crystal & functional & nearest-neighbour distance to Os at the foot of the step [Å] & Bader atomic charge at the step foot [e] & magnitude of the Hirshfeld spin moment at the step's foot [Bohr magnetons] \\
\hline
single adatom of Sb at a step of type A (square microfacet) on Os(0001) & r2SCAN+rVV10 & 2.79 & 0.24 & 0.00 \\